rhombohedral Ga2InYO6 in #146 / MACE-MPA-0 (machine-learned potential) / E_form -2.27 eV per atom